Computed values

* Zr15Ag2Hg2Sn (space group P42/m), (211) surface: r2SCAN+rVV10 work function Φ 3.62 eV
* Gd$_{12}$Al$_{12}$O$_{35}$ (space group P1): r2SCAN mean atomic volume 10.5 Å³/atom
* TaNbN$_2$ (space group P$\bar{6}$m2), compare: mixture: BEEF-vdW against the same mixture relaxed again reaction energy for formation from competing phases with the BEEF-vdW functional 15 meV atom⁻¹
* zinc-blende GaP (space group F-43m): r2SCAN calculated density 4.13 g/cm³, energy relative to competing phases -459 meV atom⁻¹, cohesive energy (E$_{coh}$) 3.64 eV atom⁻¹; vs observed: density 4.138 g/cm³ (cubic, 300 K), cohesive energy 163 kcal/mol
* Nb4Ti4Sc2NaN11 (0001) (space group P-3m1), slab: large: r2SCAN ΔE_H$_2$O* (r2SCAN) -1.11 eV
* In4AsP3 (space group I-42m): HSE06+D3 theoretical VBM–CBM gap 1.34 eV
* LaLuSe$_3$(013) (space group Pnma): r2SCAN+rVV10 E$_{surf}$ 0.78 J/m^2
* ditantalum carbide(10$\bar{1}$0) (space group P6$_3$mc): PBEsol work function Φ 4.34 eV
* PtAl7F24 (space group P-1): r2SCAN ΔH$_f$ -3.50 eV atom⁻¹
* boron nitride (space group P$\bar{6}$m2): HSE06 theoretical VBM–CBM gap 5.00 eV; vs observed: BN (hexagonal (h-BN), P63/mmc): band gap 5.8 eV (reflection)
* CdCuNaGeS4 (space group I-4): HSE06+D3 theoretical VBM–CBM gap 2.22 eV
* PdCd$_7$P$_{16}$ (space group P1): r2SCANh mean atomic volume 22.6 Å³/atom